formula, symmetry, theory, CIELAB lightness L*, color coordinate a*, colour coordinate b*, colour coordinate C* (CIELAB)
Sr₂Au₄Al₃Ge, P4̄m2, r²SCAN, 87, -1, 6, 6